Task: estimate the r2SCAN result for α-GaN.
Answer: cell length a 3.183 Å, unit-cell parameter c 5.184 Å, crystal density 6.114 g/cc, average nearest-neighbor distance ⟨d<sub>NN</sub>⟩ 1.946 Å, shortest Ga nearest-neighbour distance 1.946 Å and maximum distance from Ga to its first-shell neighbors 1.953 Å
Measurements on it find a = 3.189, c = 5.186 Å (wurtzite, single crystal, 5e+19 carriers per cm³, 298 K, platelets grown at high pressure, high free-electron concentration, X-ray diffraction) and a density of 6.076 g/cm³ (single crystal, 296 K, Archimedes).

Task: estimate the r2SCAN result for HfTiN2 (space group R-3m).
Answer: cell length a 3.119 Å, unit-cell parameter c 15.11 Å, crystal density 9.956 g/cc, average nearest-neighbor distance ⟨d<sub>NN</sub>⟩ 2.186 Å and average distance between Hf and its 6 nearest neighbours 2.221 Å

Q: What does r2SCAN+D3(BJ) give for VNO2F6 (space group Cmmm) (at 2 GPa)?
A: The cell length a is 6.630 Å, the unit-cell parameter c is 5.345 Å, the crystal density is 3.084 g/cc and the average nearest-neighbor distance ⟨d<sub>NN</sub>⟩ is 1.577 Å.

Q: What does r2SCAN give for BeNaAs (space group P6<sub>3</sub>/mmc)?
A: The cell length a is 3.813 Å, the unit-cell parameter c is 8.846 Å, the crystal density is 3.188 g/cc, the average nearest-neighbor distance ⟨d<sub>NN</sub>⟩ is 2.508 Å and the d<sub>min</sub>(Be–any atom) is 2.201 Å.
When it is measured, a = 3.82, c = 8.948 Å (Ni2In type, X-ray diffraction) and the density is 3.16 g/cm³ (Ni2In type, directly measured density).

Q: What does r2SCAN give for In3Ga (space group Pm-3m)?
A: The cell length a is 4.586 Å, the crystal density is 7.130 g/cc and the average nearest-neighbor distance ⟨d<sub>NN</sub>⟩ is 3.243 Å.

Task: estimate the r2SCAN+D3(BJ) result for rhombohedral InSe (external pressure of 3 GPa).
Answer: cell length a 3.945 Å, unit-cell parameter c 24.20 Å, crystal density 5.919 g/cc, average nearest-neighbor distance ⟨d<sub>NN</sub>⟩ 2.613 Å, shortest Se nearest-neighbour distance 2.613 Å and maximum distance from Se to its first-shell neighbors 2.614 Å
In experiments on InSe (rhombohedral, R3m) at ambient pressure, the density is 5.53 g/cm³. In experiments on InSe (γ-3R, R3m) at ambient pressure, a = 4, c = 24.946 Å (single crystal).

Q: What does HSE06 give for TaK<sub>2</sub>FrO<sub>4</sub> (space group I-42m)?
A: The cell length a is 6.528 Å, the unit-cell parameter c is 8.434 Å, the crystal density is 5.047 g/cc and the average nearest-neighbor distance ⟨d<sub>NN</sub>⟩ is 2.231 Å.

Task: estimate the r2SCAN result for zinc-blende Si<sub>0.5</sub>Ge<sub>0.5</sub>.
Answer: cell length a 5.545 Å, crystal density 3.923 g/cc, average nearest-neighbor distance ⟨d<sub>NN</sub>⟩ 2.401 Å and average distance between Si and its 4 nearest neighbours 2.401 Å